DFT results

## corundum (alumina), H–Hf complex (H_i–Hf_Al), net magnetization 0 μB (q = +2), 1 μB (q = +1), metastable geometry for q = +1
HSE06 hybrid DFT results
remark: one charge is never the lowest (negative U); the pair isn't bound at some charges; such energies were too low in their lab check
vertical optical emission energy, conduction band to defect, charge +2 before capture: 0.32 eV
vertical optical transition energy for electron ionization at q = +1: 2.58 eV
vertical emission energy for radiative hole capture at charge state +1: 5.53 eV
vertical valence-band-to-defect transition energy, initial charge +2: 7.79 eV

## rutile titanium dioxide (space group P42/mnm), substitutional Hg impurity at the Ti site, net magnetization 0 μB (q = 0), 1 μB (q = -1), metastable geometry for q = -1
r2SCAN meta-GGA results
remark: one charge is never the lowest (negative U); one charge would lose its carrier to a band; depends on the cell's size; the host also self-traps holes; such energies were too low in their lab check
vertical emission energy for radiative hole capture at charge state -1: 2.01 eV

## bixbyite indium oxide (space group Ia-3), F in an interstitial position, M_tot = 2 μ_B at q = +1, M_tot = 1 μ_B at q = 0
HISS results
remark: the same atoms are lower as another defect; such values missed their lab check
vertical optical emission energy, conduction band to defect, charge +1 before capture: 1.61 eV

## β-gallium oxide, vacancy–Al complex (V_O–Al_Ga), O site: 3-fold Ga coordination, mean distance 1.91 Å, Ga site: 6-fold O coordination, mean distance 2.00 Å, net moment 0 μB (q = +2) and 1 μB (q = +1), metastable geometry for q = +2
DD-r2SCAN results
remark: one charge is never the lowest (negative U); the pair isn't bound at some charges; the host also self-traps holes; such values missed their lab check
vertical emission energy for radiative hole capture at charge state +1: 1.92 eV

## diamond-cubic Ge (space group Fd-3m), P on Ge's site next to P on Ge's site, net spin 1 μB at charge +1 and 0 μB at charge 0
HISS results
remark: the pair isn't bound at some charges; such values missed their lab check
vertical optical emission energy, conduction band to defect, charge +1 before capture: 0.35 eV
vertical optical transition energy for electron ionization at q = 0: 0.77 eV
vertical emission energy for radiative hole capture at charge state 0: 0.29 eV
vertical valence-band-to-defect transition energy, initial charge +1: 0.71 eV

## sphalerite (zinc sulfide), substitutional Sc impurity at the Zn site, M_tot = 0 μ_B at q = +1, M_tot = 1 μ_B at q = 0
DD-r2SCAN results
remark: such values missed their lab check
vertical optical emission energy, conduction band to defect, charge +1 before capture: 0.33 eV
vertical optical transition energy for electron ionization at q = 0: 1.05 eV
vertical emission energy for radiative hole capture at charge state 0: 2.89 eV
vertical valence-band-to-defect transition energy, initial charge +1: 3.61 eV

## zinc selenide, substitutional Ti impurity at the Zn site, M_tot = 1 μ_B at q = +1, M_tot = 2 μ_B at q = 0
HISS results
remark: such values missed their lab check
vertical optical emission energy, conduction band to defect, charge +1 before capture: 1.15 eV
vertical optical transition energy for electron ionization at q = 0: 1.88 eV
vertical emission energy for radiative hole capture at charge state 0: 0.98 eV
vertical valence-band-to-defect transition energy, initial charge +1: 1.71 eV

## ordered Hf0.5Zr0.5O2 (space group Pc), H–F complex (H_i–F_O), on the O sublattice with 1 Hf and 2 Zr neighbours, average bond length 2.11 Å, total magnetization 1 μB for q = +1 and 0 μB for q = 0, in a metastable structure at q = 0
HSE06 hybrid DFT results
remark: one charge is never the lowest (negative U); the host also self-traps holes; such energies were too low in their lab check
vertical emission energy for radiative hole capture at charge state 0: 3.88 eV

## zinc-blende Si0.5Ge0.5, vacancy–P complex (V_Si–P_Si), atomically ordered alloy, net magnetization 1 μB/cell (q = 0), 2 μB/cell (q = -1)
DD-r2SCAN results
remark: the spin is unsure; the same atoms are lower as another defect; such values missed their lab check
vertical optical emission energy, conduction band to defect, charge 0 before capture: 0.49 eV
vertical optical transition energy for electron ionization at q = -1: 0.73 eV
vertical emission energy for radiative hole capture at charge state -1: 0.37 eV
vertical valence-band-to-defect transition energy, initial charge 0: 0.61 eV

## baddeleyite (zirconia), C in an interstitial position, net magnetization 1 μB (q = -1), 0 μB (q = -2), metastable geometry for q = -2
r2SCAN meta-GGA results
remark: one charge is never the lowest (negative U); the host also self-traps holes; such energies were too low in their lab check
vertical emission energy for radiative hole capture at charge state -2: 1.86 eV
vertical valence-band-to-defect transition energy, initial charge -1: 4.06 eV

## 4H-silicon carbide (space group P63mc), Si–Mg complex (Si_C–Mg_Si), on the quasi-cubic site of C and the quasi-cubic site of Si, net spin 1 μB at charge +3 and 2 μB at charge +2
HISS results
remark: it has rearranged away from the named sites; one charge is never the lowest (negative U); such values missed their lab check
vertical optical emission energy, conduction band to defect, charge +3 before capture: 1.40 eV
vertical optical transition energy for electron ionization at q = +2: 2.74 eV
vertical emission energy for radiative hole capture at charge state +2: 0.94 eV
vertical valence-band-to-defect transition energy, initial charge +3: 2.29 eV

## α-quartz silica (space group P3221), Ge–Al complex (Ge_Si–Al_Si), M_tot = 1 μ_B at q = 0, M_tot = 0 μ_B at q = -1
HSE06 hybrid DFT results
remark: such energies were too low in their lab check
vertical optical emission energy, conduction band to defect, charge 0 before capture: 5.16 eV
vertical optical transition energy for electron ionization at q = -1: 7.27 eV
vertical emission energy for radiative hole capture at charge state -1: 0.55 eV
vertical valence-band-to-defect transition energy, initial charge 0: 2.67 eV